Computed values

crystal; symmetry; system; experiment; theory; remark; calculated bandgap [eV]
MgSiO3 (magnesium metasilicate); R32; pressure: 6 GPa; MgSiO3 (enstatite, Pbca) at ambient pressure: band gap = 8.8 eV (300 K, normal-incidence specular reflectance); evGW0@r²SCAN; -; 9.04
GaS2; P1; -; -; HSE06; doubtful; 2.24
Mg2AsN3; Cmc2_1; lattice fixed to that of Mg2SbN3; -; GW (G₀W₀@r²SCAN); -; 3.59
CoV; Cmmm; -; -; r²SCAN+rVV10; -; 0.00
ZrSe2Cl2; P-1; -; -; HLE17; -; 1.54
NbTaAsSb; Imm2; -; -; optPBE-vdW; -; 0.00
NiMnBaSbAs; C222_1; -; -; HSE06; -; 0.00
AlScCl6; C2; lattice fixed to that of YAlCl6; -; HSE06+D3; -; 5.10
NaH2N; C2; -; -; GGA-PBEsol; -; 1.90
SnCdCuAgSe3S; P1; -; -; HSE06; -; 0.85
Cd5S4Te; R3m; -; CdS0.8Te0.2 (alloy): optical gap = 2.0 eV (film, direct allowed transition, Tauc plot); M08-SO; -; 2.16
Sc3K3Se2STe3; Cm; uniaxial [100] strain of -0.8%; -; HSE06; -; 1.59
GaAl3Fe2; C2; -1% (001) biaxial strain; -; MN15; -; 1.99
LiBaP; P6_3/mmc; -; -; HSE06; -; 1.68
GaAg2Pd; Fmmm; -; -; HISS; -; 0.00
AlInN2; P3m1; -; Al0.5In0.5N (alloy, wurtzite, P63mc): optical gap = 2.56 eV (film, sputtered on sapphire, degenerate n-type 10^20-10^21 cm-3, Burstein-Moss shifted); vdW-DF-cx; -; 1.09
YLuGe2O7; C2; -; -; HSE06; doubtful: the cells may differ in a second way, such as a distortion that only some of them made, so their differences needn't come from the stated change; 5.76
Sn2GaMgBa; I-4m2; -; -; PBEsol+SOC; -; 0.00
AlGa2NSb2; Imm2; -; -; LAK; -; 0.00
HgMgO2; R-3m; -; -; MGGAC; -; 2.47
anatase (titanium dioxide); -; uniaxial [001] strain of -0.8%; unstrained TiO2 (anatase, I41/amd): band gap = 3.2 eV (bulk value); DD-RSH-CAM; -; 4.61
Al3PdAg2Zr3; P-62m; -; -; PBEsol+DMFT; -; 0.00
AgCu2Sr2; Immm; -; -; r²SCAN; -; 0.00
InZn2KSe4; I222; -; -; HSE06; -; 2.35
HfCaN2; R-3m; -; -; HSE06; -; 1.48
MgRb2I3Cl; Immm; -; -; AK13; -; 4.99
Mo2N; P-31m; -; Mo2N (phase not stated): band gap = 0 eV (a metal, no gap); SCAN+rVV10; -; 0.00
SnZnLi2S3Se; P1; -; -; AM05; -; 1.95
Nb2AsP; Pc; +5.4% [100]/[010] shear strain; -; r²SCAN; -; 0.00
ZnTeO4; P2/c; at 4 GPa; -; RS-DDH; -; 3.55
VS2 (vanadium disulfide); R-3m; +0.8% (0001) biaxial strain; -; HSE06+D3(BJ); -; 0.00
YAgSeS; P3m1; 3 + 3 superlattice; -; GGA-PBEsol; -; 1.55